DFT results

At the HSE06 hybrid DFT level, the Cu_i-Sn_Si complex in low quartz (SiO2) (charge +2, spin 1/2, about C1 symmetry, nucleus: Cu with 4 O at 1.87 to 2.22 Å, part of the defect and with the most spin) (remark: transition-metal guests' couplings missed their lab check; the orbital term is left out, and may be large) shows a ⁶³Cu anisotropic hyperfine constant b (A∥ = a + 2b) of 280 MHz.
At the PBEsol on HSE06 geometries level, the In_Zn-Cu_Zn complex in ZnO (charge +1, spin 1/2, about C1 symmetry, nucleus: Cu with 4 O at 1.91 to 2.14 Å, part of the defect and with the most spin) (remark: transition-metal guests' couplings missed their lab check; the orbital term is left out, and may be large) shows a ⁶³Cu anisotropic hyperfine constant b (A∥ = a + 2b) of -199 MHz.
According to PBEsol on HSE06 geometries, the Cu_i-N_O complex in sapphire (Al2O3) (charge +1, spin 1/2, about C1 symmetry, nucleus: Cu with 1 N at 1.90 Å, 5 O at 1.96 to 2.05 Å and 2 Al at 2.22 to 2.25 Å, part of the defect and with the most spin) (remark: transition-metal guests' couplings missed their lab check; the orbital term is left out, and may be large) has a ⁶³Cu anisotropic hyperfine constant b (A∥ = a + 2b) of 204 MHz.